Computed values

1. intermediate in the aqueous cleavage of the Ge-O bond of GeH(GeH3)2-OH (a cluster model of germanium) by H2O2 (keeping its O-O bond), 3 further explicit waters, etchant at 1 mol/L, associative path; at this point: adduct: ωB97M-V/SMD//B3LYP-D4 Ge–O(leaving group) Wiberg bond index 0.48, IAO partial charge of the central Ge 0.57 e, leaving-oxygen IAO charge -0.90 e